{"compound": "hexagonal Ca₃N₂", "space_group": "P6₃/mmc, no. 194", "method": "DFT (LDA)", "hole mass (harmonic mean over directions) [m_e]": 1.641, "median energy of the optical transitions [eV]": 4.130}
{"compound": "orthorhombic SeSn", "space_group": "Pnma, no. 62", "system": "sheared by +2.25% between the [100] and [001] axes", "method": "rev-vdW-DF2", "hole mass (harmonic mean over directions) [m_e]": 0.263, "energy relative to the unstrained cell [meV/atom]": 0.614, "shear stress [GPa]": 0.319, "experiment": "unstrained SeSn (orthorhombic, distorted NaCl, Pnma): hole mass 0.15 m_e"}
{"compound": "rhombohedral MgS", "space_group": "R3m, no. 160", "method": "DFT-r2SCAN", "hole mass (harmonic mean over directions) [m_e]": 0.789, "shear modulus (Hill average) [GPa]": 21.08, "Young's modulus (Hill average) [GPa]": 56.59, "elastic constant C11 [GPa]": 91.18, "elastic constant C12 [GPa]": 49.40}
{"compound": "C6H22Br4N2Sn", "space_group": "P-1", "system": "at 2 GPa", "method": "HSE06+D3(BJ)", "remark": "doubtful", "hole mass (harmonic mean over directions) [m_e]": 2.296}
{"compound": "monoclinic C₄H₉AsO₄S", "space_group": "Pc, no. 7", "method": "r²SCAN+D3(BJ)", "remark": "doubtful", "hole mass (harmonic mean over directions) [m_e]": 1.669}
{"compound": "monoclinic Ge₄O₉Pb", "space_group": "C2, no. 5", "system": "ε_[100] = +3.6%, uniaxial", "method": "LAK", "remark": "doubtful", "hole mass (harmonic mean over directions) [m_e]": 2.954}
{"compound": "tetragonal Cs₃Se₄Ta", "space_group": "I4̄2m, no. 121", "method": "DFT-r2SCAN", "hole mass (harmonic mean over directions) [m_e]": 2.343}
{"compound": "monoclinic Co₂O₇V₂", "space_group": "C2/c, no. 15", "method": "DFT-r2SCAN", "hole mass (harmonic mean over directions) [m_e]": 3.000, "largest spin moment on one atom [μB]": 2.527}